Computed values

WTiSi2C4 [P3m1], P3m1 order with 40% unlike pairs | DFT-LDA (remark: doubtful: it includes the strain energy of another functional's geometry) | energy measured from that of the P3m1 ordering with an unlike-pair fraction of 20%: 59.40 meV per atom
Mg2CdZnS4 [P3m1], P3m1 order with 40% unlike pairs | PBEsol+D3(BJ) (remark: doubtful: it includes the strain energy of another functional's geometry) | energy measured from that of the P3m1 ordering with an unlike-pair fraction of 20%: 0.929 meV per atom